Formula & Space group & System & Functional & Theoretical band gap [eV] \\
\hline
α-NaFeO2-type SrHfN2 & - & - & PBE0@PBE & 1.82 \\
Al6P2As3Sb & Cm & constrained to the Ga6P2As3Sb lattice & DFT (PBEsol) & 0.72 \\